DFT results

Be [P63/mmc, no. 194], ε_[0001] = +1.2%, uniaxial
functional: r²SCAN
e-ph resistivity at 300 K (I ∥ c): 4.276 μΩ·cm
electronic mean free path ℓ at 300 K: 68.24 nm
experimental value: unstrained Be (P63/mmc): resistivity = 3.58 μΩ cm (single crystal, along c, at standard temperature)